Calculated properties

At the RPBE level, W substituting for Si at the coincidence interface of tetragonal WSi2(110) with Ti-terminated TiN(111) (one antisite atom per 0.71 nm², matched at 4:9 surface cells, rotated by 0.2°, TiN strained by 1.2% and 0.4%) (remark: not checked against measurements; an idealized interface, with no sites tried inside the TiN) shows a segregation energy at the most stable site, relative to a substitutional site in bulk WSi2 (negative = favorable segregation) of -2.32 eV.
According to HSE06 on r2SCAN geometries, interstitial H (charge 0; as H on metal; nearest metals Zn at 1.7 Å, Zn at 1.8 Å, Zn at 1.9 Å, Zn at 2.8 Å and Zn at 3.5 Å) in amorphous oxide of Ga and Zn in the atomic ratio 1:2 (remark: not checked against measurements; a learned potential made the glass; the structure isn't a minimum in HSE06; this form is never the stable one in HSE06) has an rms width of the whole ESR spectrum from In, Ga and H hyperfine coupling of 12.4 mT, a standard deviation σ of the entire In, Ga and H hyperfine pattern in ESR after removing the nucleus with the largest contribution of 0.4 mT and a spin delocalization (participation ratio, fraction of the ~160-atom cell) of 0.039.
At the r²SCAN level, SnO2 (P42/mnm) with Mo on 2.08% of the Sn sites (5.7×10²⁰ cm⁻³) (periodic array of neutral dopants, at the undoped r2SCAN lattice, site symmetry mmm) (remark: not checked against measurements) shows an average Mo nearest-neighbor distance of 2.030 angstrom, a shortest Mo nearest-neighbor distance of 2.005 angstrom, a longest bond length around Mo of 2.043 angstrom, a Mo displacement from the substitutional site of 0.00 angstrom, a magnetic moment per impurity atom of 1.92 μ_B and a ⟨d_NN⟩ of the replaced atom in the pure host of 2.064 angstrom.
At the r2SCAN+rVV10 level, initially bare m-HfO2(-111) after adsorption of 6.9 HCl/nm² (lateral cell area of 1.31 nm²) (remark: a rebuilt layer, which a real surface needn't reach) shows an E_vac(modified) − E_vac(unmodified), each relative to the potential deep in the slab of 1.44 eV.
According to r2SCAN ΔSCF, Al on Ge's site next to interstitial O in diamond-cubic Ge (space group Fd-3m) (at the measured lattice, charge -1, atom: Ge with 1 O at 1.76 Å and 3 Ge at 2.42 to 2.43 Å, 1.8 Å from the defect) (remark: such values missed their lab check; one k-point can split like atoms by about 0.3 eV) has a Ge 2p BE shift due to initial-state effects, relative to the perfect lattice of -0.36 eV and a screening contribution to the Ge 2p binding-energy shift with respect to the pristine crystal of 0.27 eV.
According to r²SCAN, an O atom (bonded to 1 In and 2 Ga; 2.61 Å from the defect) at interstitial H (charge -1; as a hydroxyl; nearest metals Ga at 2.3 Å, In at 2.4 Å, Ga at 2.4 Å, Ga at 2.6 Å and In at 3.0 Å) in amorphous InGaZnO4 (remark: such values missed their lab check; a learned potential made the glass; metals trap two of the electrons, and in HSE06 such forms are almost never as stable as charge +1; includes a lasting rearrangement of the glass) has a C_Q(¹⁷O) of 4.69 MHz and an asymmetry parameter η of the electric field gradient tensor of 0.47.
According to ωB97M-V//ωB97X-D3(BJ), the dissociation of GaFCl2 into GaCl2 and F in the gas phase (remark: not checked against measurements) has a BDE(0 K) of 5.14 eV.
According to transition-state theory on optB88-vdW//r2SCAN+rVV10, the reaction Mo(CO)6 → Mo(CO)5* + CO at a full inhibitor layer of butyltrihydroxysilane (bound by Si(nBu)(OH)3 + OH* → SiC4H11O3* + H2O; 3.6 per nm²), less one molecule per cell, on amorphous Al2O3 with 7.2 OH per 100 Å² of surface (in-plane cell area 1.11 nm², pressure of the gas 10 Pa) (remark: not checked against measurements; one patch of a glass that a learned potential made; the slab has a lower form; with estimated vibrations) has a base-10 logarithm of the unimolecular rate constant from the adsorbed state in s⁻¹ at 250 °C of -9.6.
At the r2SCAN+rVV10//rev-vdW-DF2 level, Al(CH3)3Br(a) + MoO2Br(a) → Al(CH3)2Br(a) + MoO2(CH3)Br(a) on a Mo(321) surface (remark: this method puts whole depositions too far uphill) shows a reaction energy relative to isolated adsorbed species, without coadsorbate interactions of -1.00 eV.
At the HSE06 ΔSCF on r2SCAN geometries level, an In atom (neighbours O at 2.08, 2.13, 2.22 and 2.22 Å; H at 1.84 Å; nearest metal Zn at 2.97 Å; 1.84 Å from the defect) at an O vacancy holding one H (charge +1; as H on metal; the missing O was bonded to 4 In; nearest metals In at 2.0 Å, In at 2.2 Å, In at 2.8 Å, In at 3.0 Å and In at 3.6 Å) in amorphous oxide of In and Zn in the atomic ratio 5:1 (remark: not checked against measurements; a learned potential made the glass; without the cell's charged background, about 0.2 eV higher per unit of positive charge) shows a ΔE_B(In 3d) with respect to the pristine-film In average of 0.46 eV.
According to r²SCAN, an extra La atom in amorphous Si3N4 (charge +1, mean over cells) (remark: a learned potential made the glass; an electronic state is unsure) has a Bader atomic charge of La at the TS of the hop of 1.95 e, a net spin moment at the transition state of migration of 0 μ_B, a NN distance of La (migration transition state, TS) of 2.25 angstrom and a deformation energy of the glass at the diffusion transition state of 9.38 eV.
According to RPBE//rev-vdW-DF2, Al(C2H5)* + H* → C2H6* + Al* on Al3Ta(110) (Al termination) (remark: this method puts whole depositions too far uphill) has a reaction energy relative to isolated adsorbed species, without coadsorbate interactions of -0.81 eV.
According to r2SCAN + transition-state theory with r2SCAN vibrations, Rh2Si (space group No. 62) (at stoichiometry) (remark: this method missed its lab check on diffusion in compounds; a lower path may exist) has an E_a of the net-transport (non-tracer) diffusivity of Rh along b at 300 °C of 2.34 eV, a log₁₀(D_b / cm² s⁻¹) for net Rh transport at 100 °C (non-tracer) of -33.0, a log₁₀(D_b / cm² s⁻¹) for net Rh transport at 300 °C (non-tracer) of -22.0, a log₁₀(D_b / cm² s⁻¹) for net Rh transport at 400 °C (non-tracer) of -19.0, a D_0 of Rh for net transport (not tracer), ∥ b of 0.03 cm²/s and an activation volume of the non-tracer, net-transport diffusivity of Rh in the [010] direction of 0.70 atomic volumes.
According to r2SCAN+rVV10, NH2 adsorbed on the hydroxylated bixbyite Y2O3 (111) surface (3.1 bridging OH nm⁻²) (intact molecule, surface coverage 0.52 nm^-2) has a surface preparation energy (distortion to the adsorption geometry) of 0.13 eV, an E_def(adsorbate) of 0.01 eV, an interaction energy between the deformed adsorbate and the deformed surface of -0.98 eV, an E_ads,nl (nonlocal dispersion part of the adsorption energy) of -0.13 eV, a change in zero-point energy upon adsorption of 0.12 eV and a top harmonic vibrational wavenumber of the adsorbate of 3499 cm^-1.
At the r2SCAN + T-matrix and Boltzmann transport level, interstitial Cu in 4H-SiC (space group P63mc) (4H polytype, charge +1, no free-carrier scattering, 1e20 defects/cm³, 300 K, relaxation-time approximation) (remark: this method missed its lab check on dopants that give free carriers; the defect's scattering is probably a little low) shows a phonon frequency at 50% thermal conductivity accumulation of 2.6 THz and a phonon mean free path at 50% cumulative thermal conductivity of 1300 nm.
At the harmonic transition-state theory on optB88-vdW//rev-vdW-DF2 level, the reaction cyclo[CH(Si)CHCHCHCH]* → (Cp)* + Si* on Si-terminated tetragonal MoSi2(112) (remark: the same calculation in rev-vdW-DF2 missed its lab check on barriers) shows a log₁₀ of the forward rate constant k_f (s⁻¹) at 200 °C of 10.1, a log₁₀ of the forward rate constant k_f (s⁻¹) at 300 °C of 10.9 and a log₁₀ of the forward rate constant k_f (s⁻¹) at 400 °C of 11.4.
At the HISS level, a Si₃≡C• centre near the nitrided SiO2/4H-SiC interfaces on the polar faces (1.0 Å into the 4H-SiC from interface 2, the C face, (000-1), of 4H-SiC against nitrided SiO2) (remark: one site in one model; shallow levels aren't counted) shows a stable charge state at the VBM of 4H-SiC of 0.00 e and a q(E_F = E_C), 4H-SiC of -1 e.
At the ωB97M-V/C-PCM//B3LYP-D4 level, the reaction of H2SO4 with Si(OSiH3)F2–OSiH3 (model compound for SiO2) that cleaves the Si–O linkage in aqueous solution (3 additional explicit water molecules, 1 M preassociated etchant, associative pathway) (remark: this method missed its lab check; the change with temperature is unreliable) shows a log10 of the Eyring rate constant per bond (s⁻¹) at 80 °C and 1 M preassociated etchant of 0.3 and a log10 of the Eyring rate constant per bond (s⁻¹) at 160 °C and 1 M preassociated etchant of 0.6.
According to ωB97M-V/SMD//B3LYP-D4, the aqueous cleavage of the Si-O bond of Si(OH)F2-OSiH3 (a cluster model of SiO2) by HF2⁻ (4 further explicit waters, etchant at 1 mol/L, associative path) (remark: this method missed its lab check) has an electronic energy of INT3 (adduct) relative to the separated reactants of -79.3 kJ mol⁻¹, a relative electronic energy of TS4 (Si–O bond breaking, separated reactants set to zero) of -69.4 kJ mol⁻¹ and an electronic energy of the product complex relative to the isolated reactants of -88.4 kJ mol⁻¹.
At the r2SCAN+rVV10 level, the reaction Me* + H* → CH4 (ligand's removal by adsorbed hydrogen; following CH4 → Me* + H*) on pristine Ir(111) surface (1.02 nm² slab cell) (remark: not checked against measurements) shows a ΔE to the non-interacting products (reaction energy) of 0.26 eV, a ΔE(ads. products), pre-desorption reaction energy of 0.07 eV and a desorption energy of the gaseous product of 0.19 eV.
At the transition-state theory on rev-vdW-DF2//r2SCAN+rVV10 level, the reaction [C5H7O2]* + HfCp(OMe)3 → OMe* + [C5H7O2]Hf(C5H5)(OMe)2 (HfCp(OMe)3 = (cyclopentadienyl)trimethoxohafnium) at a full inhibitor layer of acetylacetone (enol) (bound by Hacac + NH2* → C5H7O2* + NH3; 3.4 per nm²) on amorphous Si3N4 surface with 4.3 NH2 nm⁻² and 4.3 NH nm⁻² (in-plane cell area 1.16 nm², pressure of the gas 10 Pa) (remark: not checked against measurements; from a constrained structure, not a true saddle; its edge-sharing tetrahedra may be unusually reactive; one patch of a glass that a learned potential made; the slab has a lower form; with estimated vibrations) shows a k_B T² d ln k/dT for the reaction from the adsorbed state at 250 °C of 4.43 eV, a base-10 logarithm of the unimolecular rate constant from the adsorbed state in s⁻¹ at 250 °C of -33.6 and a log10 of the probability of reaction per gas-surface collision at 250 °C of -45.5.
At the ωB97M-V/C-PCM//B3LYP-D4 level, the reaction CH3C(O)OOH + GeHF(GeH3)2 → CH3COOH + GeF(OH)(GeH3)2 in aqueous solution (non-ionized species at 1 mol·L⁻¹ in pure water, solvent not modeled explicitly) (remark: checked against only a few measurements) shows a free energy of reaction ΔG_r (T = 25 °C) of -370.1 kJ mol⁻¹.
At the r2SCAN-D4//ωB97X-D3(BJ) level, the dissociation of AsOI2 into AsOI and I in the gas phase (remark: not checked against measurements) shows a BDE(0 K) of 0.67 eV.
According to LDA, wurtzite AlN alloyed with Be and Sn at 8.33% and 8.33% of the cation sites, respectively (no applied stress, one SQS realization with cell contents Al40Be4Sn4N48) (remark: not checked against measurements) has a unit-cell dimension a of 3.101 angstrom and a cell length c of 4.960 angstrom.
At the r²SCAN level, FeB-type titanium monoboride (r2SCAN-optimized geometry with lattice parameters b < c < a) shows an areal ballistic conductance for transport normal to the (111) plane of 0.851 ×10¹⁵ S/m².
According to PBE0-D3(BJ) on r2SCAN+rVV10 geometries, the reaction Si-O + HCl → Si-Cl + H-O of one molecule with one Si-O bond in organosilicate glass (SiCOH) with CH3/Si = 1 (Si22C22O33H66 model) (cleavage of one 1.65 Å bond chosen for a low-lying product, between an attacked Si bonded to 3 O and 1 C and a leaving O bridging 2 Si at an angle of 128°) (remark: not checked against measurements; the glass is a bond-switching model) has an initial-state energy (molecule next to the bond) referenced to the free gas and the bare glass of -0.19 eV.
According to detailed balance with unit sticking on rev-vdW-DF2, CH3CH2CH2CH3_ads on rhodium (111) (remark: this method missed its lab check on binding energies) has a log10 k_des (s⁻¹) at 200 °C of 9.8, a log10 k_des (s⁻¹) at 300 °C of 10.8 and a log10 k_des (s⁻¹) at 400 °C of 11.4.
According to rev-vdW-DF2, solid Lu(C2H12B2N)3(thf) (C2H12B2N has SMILES [BH3-][N+]([BH3-])(C)C) (crystalline molecular solid, P21/c symmetry, primitive-cell Z = 4) (remark: this method missed its lab check on differences between like compounds; this functional's sublimation energies depend on the pseudopotentials) has an electronic energy change on sublimation (no vibrational terms) of 159.4 kJ mol⁻¹, an enthalpy of sublimation at 298 K, estimated as the static sublimation energy minus 2RT of 154.5 kJ mol⁻¹, a negative of the intermolecular contribution to the lattice energy (−U_inter) of 165.8 kJ mol⁻¹ and an intramolecular energy change on going from the crystal conformation to the relaxed gas-phase conformation of -6.3 kJ mol⁻¹.
At the harmonic transition-state theory on optB88-vdW//rev-vdW-DF2 level, the elementary step AlHCl* → AlCl* + H* at the Al/Ir-terminated (110) surface of IrAl (remark: the same calculation in rev-vdW-DF2 missed its lab check on barriers; a bond is so stretched that an adsorbate may be little more than its pieces) shows a log₁₀ of the forward rate constant k_f (s⁻¹) at 200 °C of 12.0, a log₁₀ of the forward rate constant k_f (s⁻¹) at 300 °C of 12.2 and a log₁₀ of the forward rate constant k_f (s⁻¹) at 400 °C of 12.4.
According to HSE06, substitutional Ga on the Pb site (GaPb) in tetragonal perovskite lead titanate has a shortest Ga–O separation, defect charge +1 of 1.87 angstrom, an off-centre displacement of the Ga atom at charge +1 of 1.18 angstrom, a shortest Ga–O separation, defect charge -1 of 2.37 angstrom and an off-centre displacement of the Ga atom at charge -1 of 0.15 angstrom.
According to r2SCAN with semicore states, an In atom (bonded to 6 O at 2.04 to 2.50 Å) in amorphous 2:2:1 indium-gallium-zinc oxide (pristine, quenched model 8) (remark: such values missed their lab check, which had only other elements; a learned potential made the glass) has a QCC C_Q for In-115 of -322 MHz.
At the r²SCAN level, a Zn atom (bonded to 4 O; 3.78 Å from the defect) at an O vacancy holding one H (charge -1; as H on metal; the missing O was bonded to 1 Ga and 2 Zn; nearest metals Zn at 1.6 Å, Zn at 1.7 Å, Zn at 2.1 Å, Zn at 2.2 Å and Zn at 3.3 Å) in amorphous In-Ga-Zn oxide (In:Ga:Zn = 1:1:4) (remark: not checked against measurements; a learned potential made the glass; it may ionize in a larger cell; metals trap two of the electrons, and in HSE06 such forms are almost never as stable as charge +1; includes a lasting rearrangement of the glass; without the cell's charged background, about 0.2 eV higher per unit of positive charge; with the core hole its sign may differ) shows a Zn 1s XPS binding energy shift (initial-state approximation) referenced to the mean of all Zn sites in the defect-free film of -0.30 eV and an initial-state Zn 1s core-level binding energy shift relative to the same atom in the defect-free structure of -0.20 eV.